Simulation summary

crystal, space group, functional, ΔH_f [eV per atom]
LuNiAl2, Cmcm, SevenNet-l3i5 (machine-learned potential), -0.7